Simulation summary

Compound  Space group  Case  Method  Result
antifluorite lithium sulphide  -  biaxially strained by +3% in the (110) plane, cell otherwise fixed  DFT (PBEsol)  E(ε) − E(0) 7.947 meV atom⁻¹; ⟨σ$_{∥}$⟩ (tension positive) 2.811 GPa
InGaN2  R3m  +1% uniaxial strain along [0001], other dimensions held  DFT (PBEsol)  E(ε) − E(0) 1.023 meV atom⁻¹; axial stress under uniaxial loading (tensile positive) 3.112 GPa
zinc-blende ZnSe  -  biaxially strained by +1.6% in the (001) plane  PET-MAD-S 1.6 (machine-learned potential)  E(ε) − E(0) 2.990 meV atom⁻¹; ⟨σ$_{∥}$⟩ (tension positive) 1.264 GPa
wurtzite ZnO  P63mc  +1.5% uniaxial strain along [0001]  Tersoff (force field)  E(ε) − E(0) 1.236 meV atom⁻¹; axial stress under uniaxial loading (tensile positive) 2.290 GPa
NaCl-type strontia  -  biaxially strained by -2% in the (001) plane  DFT (PBEsol)  E(ε) − E(0) 9.680 meV atom⁻¹; ⟨σ$_{∥}$⟩ (tension positive) -4.776 GPa
c-boron phosphide  -  shear strain of +2.25% between the [110] and [001] directions  SevenNet-l3i5 (machine-learned potential)  E(ε) − E(0) 1.278 meV atom⁻¹; shear stress 1.562 GPa
tetragonal calcium acetylide  -  -3% axial strain in the [110] direction  PBEsol+D3  E(ε) − E(0) 5.274 meV atom⁻¹; axial stress under uniaxial loading (tensile positive) -3.845 GPa
MgZnO2  R-3m  +0.75% biaxial strain in the (11-20) plane  PET-OMAD-S (machine-learned potential)  E(ε) − E(0) 1.096 meV atom⁻¹; ⟨σ$_{∥}$⟩ (tension positive) 2.475 GPa
Mg2Si  Fm-3m  -0.75% biaxial strain in the (001) plane  r2SCAN meta-GGA  E(ε) − E(0) 1.089 meV atom⁻¹; ⟨σ$_{∥}$⟩ (tension positive) -1.114 GPa
B2NP  P3m1  +5.4% shear strain between [11-20] and [1-100]  PET-OMAD-S (machine-learned potential)  E(ε) − E(0) 11.18 meV atom⁻¹; shear stress 7.129 GPa
B2 MgAu  -  -2.4% axial strain in the [001] direction  PET-OMat-S (machine-learned potential)  E(ε) − E(0) 1.759 meV atom⁻¹; axial stress under uniaxial loading (tensile positive) -1.335 GPa
ZB gallium(III) arsenide  -  biaxially strained by -1% in the (001) plane  r²SCAN+D3(BJ)  E(ε) − E(0) 1.809 meV atom⁻¹; ⟨σ$_{∥}$⟩ (tension positive) -1.322 GPa
ordered In$_{0.5}$Al$_{0.5}$N  P3m1  biaxially strained by -1.6% in the (0001) plane  DFT (PBE)  E(ε) − E(0) 7.189 meV atom⁻¹; ⟨σ$_{∥}$⟩ (tension positive) -5.192 GPa
marcasite-type iron diselenide  Pnnm  biaxially strained by +1.2% in the (100) plane  WC  E(ε) − E(0) 3.964 meV atom⁻¹; ⟨σ$_{∥}$⟩ (tension positive) 3.335 GPa
ScGaAl$_{2}$N$_{4}$  P$\bar{4}$2m  biaxially strained by +1.2% in the (001) plane  PW91  E(ε) − E(0) 2.034 meV atom⁻¹; ⟨σ$_{∥}$⟩ (tension positive) 2.301 GPa
delafossite silver indium oxide  -  biaxially strained by +3.6% in the (0001) plane, cell otherwise fixed  DFT (PBEsol)  E(ε) − E(0) 25.64 meV atom⁻¹; ⟨σ$_{∥}$⟩ (tension positive) 7.489 GPa